Simulation summary

| formula | system | functional | remark | result |
|---|---|---|---|---|
| Hf0.5Zr0.5O2:Ge (Pca2₁, Ge on 6.25% of cation sites) | in-plane cell vectors of the polar phase's (001) plane scaled by 0% biaxial strain, own orientation of lowest energy, one special quasi-random Hf15Zr15Ge2O64 cell | r2SCAN | not checked against measurements | relative energy (polar Pca2_1 film = 0) 0.0 meV per formula unit |
| pre-reaction complex of the gas-phase oxidative addition RhCl(PF3) + CH4 → RhH(CH3)Cl(PF3) | spin triplet | ωB97X-D3(BJ) | a structure keeps a stray imaginary mode | entropy with respect to the infinitely separated reactants (298 K, 1 bar) -88.4 J/(mol K); Σq_Hirshfeld (atoms of reactant 1) -0.05 e; net unpaired spin population on the atoms from the first reactant 1.94 |
| amorphous In-Zn oxide (In:Zn = 5:1) | O atom (neighbours In at 2.09 Å (which has 6 O), In at 2.11 Å (6 O), In at 2.19 Å (5 O); 3.45 Å from the defect) at an O vacancy (charge 0; the missing O was bonded to 4 In; nearest metals In at 2.1 Å, In at 2.2 Å, In at 2.6 Å, In at 2.7 Å and Zn at 3.3 Å) | LAK ΔSCF on r²SCAN geometries | not checked against measurements; a learned potential made the glass; the structure isn't a minimum in HSE06 | O 1s core-level binding energy shift relative to the O average in the defect-free film -0.96 eV |
| amorphous SiO2 surface with an OH density of 4.1 nm⁻² | reaction O-H* + Hf(OtBu)4 → O-Hf(OtBu)3* + tBuOH (Hf(OtBu)4 = tetrakis(tert-butoxo)hafnium) at a full inhibitor layer of butylphosphonic acid (bound by BuPO3H2 + OH* → PC4H10O3* + H2O; 3.4 per nm²), 1.45 nm² surface unit cell, gas-phase pressure of 10 Pa | transition-state theory on rev-vdW-DF2//r²SCAN+rVV10 | not checked against measurements; crowded by its periodic images; from a constrained structure, not a true saddle; one patch of a glass that a learned potential made; other bonds change too; the slab has a lower form; with estimated vibrations | base-10 logarithm of the unimolecular rate constant from the adsorbed state in s⁻¹ at 250 °C -61.8 |
| gaseous InMe2(nPr) | name: dimethyl(propyl)indium | binary-encounter-Bethe (BEB) theory on Hartree-Fock orbitals with an ωB97M-V threshold | not checked against measurements | total electron-impact ionization cross section Q_ion(10 eV) 0.312 Å²; total electron-impact ionization cross section Q_ion(12 eV) 0.983 Å²; total electron-impact ionization cross section Q_ion(15 eV) 2.59 Å²; total electron-impact ionization cross section Q_ion(20 eV) 6.75 Å²; total electron-impact ionization cross section Q_ion(30 eV) 12.5 Å²; total electron-impact ionization cross section Q_ion(50 eV) 17.5 Å² |
| gas-phase DEA pathway from Si2H5(NiPr2) to the fragment anion SiH3⁻ and its neutral counterpart SiH2(NiPr2) | parent molecule: (diisopropylamino)disilane | ωB97M-V//ωB97X-D3(BJ) | not checked against measurements | reaction threshold energy from thermochemistry at 0 K 1.73 eV |
| ruthenium incorporated at one Si lattice site 4.5 Å beneath the CoSi2(111) surface (Si-terminated) | - | BEEF-vdW on rescaled rev-vdW-DF2 geometries | the same calculation in rev-vdW-DF2 missed its lab check on pure metals; the thin clean slab is slightly more stable with its upper planes slid | ΔE_sub (Ru from Ru(s), Si to Si(s)) 0.36 eV; energy change on moving the impurity to this site from an equivalent site 6.1 Å below the surface -0.01 eV |
| AlN(10-10), with one NH2 on each top Al and one H on each top N | reaction N-AlEt2* + H → N-AlEt(CH2CH2)* + H2 (hydrogen abstraction by a radical; following N-H* + AlEt3 → N-AlEt2* + C2H6; the grafted Al is bonded to one N and one NH2 of the surface), 0.93 nm² cell | rev-vdW-DF2//r²SCAN+rVV10 | not checked against measurements | Ea (from the adsorbed state) -0.03 eV; TS energy relative to isolated reactants -0.10 eV; reverse barrier from the adsorbed products 0.55 eV; overall barrier height including desorption, max(Ej − Ei) over all states i and later states j 0.08 eV |
| 6-coordinate surface site on α-AlF3(01-12) | ligand transfer F* + TiCl4 → Cl* + TiFCl3, which hands Cl to a top Al atom (originally bonded to 6 F), surface area of 1.92 nm² per cell | transition-state theory on HSE06-D3(BJ)//r²SCAN+rVV10 | r2SCAN+rVV10 missed its lab check on barriers; a higher saddle may lie on the way; a lower path may exist; the products lie above the transition state | log10 of the reaction rate per free site (s⁻¹) from the gas at 1 Torr and 350 °C 1.2; log10(k/s⁻¹) from the adsorbed state at 150 °C -2.6; log10(k/s⁻¹) from the adsorbed state at 250 °C 0.6; log10(k/s⁻¹) from the adsorbed state at 350 °C 2.7 |
| interstitial oxygen in amorphous indium gallium oxide (In:Ga = 1:2) | charge 0, as a peroxide ion, with O bonded to Ga at 1.88 Å, Ga at 2.12 Å, and O bonded to Ga at 2.00 Å, Ga at 2.01 Å | r2SCAN | a learned potential made the glass | d_O–O 1.478 angstrom; highest defect-mode frequency in the harmonic, fixed-host approximation 908 cm⁻¹; average partial charge of that oxygen from Bader analysis -0.72 e |
| reaction RhCl3* + Si* → RhCl2* + SiCl* on Si-terminated MnP-type RhSi(011) (axes b < a < c) | - | rev-vdW-DF2 | the saddle has no imaginary mode on a rigid slab; the barrier may be too low, as DFT didn't follow the whole path | d(Rh–Cl) at the transition state for the bond being cleaved 2.43 angstrom; d(Cl–Si) at the transition state for the incipient bond 2.49 angstrom; net Bader charge of the adsorbate at the transition state -1.09 e; ZPE(TS) − ZPE(reactant state) -0.01 eV |
| tBuCOOH adsorbed on hydroxylated monoclinic ZrO2(-111), with 4.5 bridging OH per nm² | coverage 0.75 per nm², reacted: split into C5H9O2 (on Zr) and H (on O), 1 O-H bond opened | ωB97M-V//r²SCAN+rVV10 | not checked against measurements; other products may be lower | reactive chemisorption energy, gas-phase reference (negative = exothermic) -1.98 eV |